DFT-r2SCAN gives an O atom (bonded to 1 In and 3 Zn; 2.90 Å from the defect) at an O vacancy holding one H (charge -1; as H on metal; the missing O was bonded to 1 In and 3 Zn; nearest metals In at 1.4 Å, Zn at 2.2 Å, Zn at 2.4 Å, Zn at 3.0 Å and In at 3.2 Å) in amorphous-phase InGaZnO4 (remark: such values missed their lab check; a learned potential made the glass; metals trap two of the electrons, and in HSE06 such forms are almost never as stable as charge +1; includes a lasting rearrangement of the glass) a ¹⁷O quadrupolar coupling constant C_Q of 1.02 MHz and an asymmetry ηQ of the quadrupole coupling tensor of 0.57.